glassy (Ta2O5)0.632(Bi2O3)0.198(Al2O3)0.057(WO3)0.113 by r2SCAN+rVV10 (remark: a learned potential made the glass) => mass density (ρ) 7.61 g/cm^3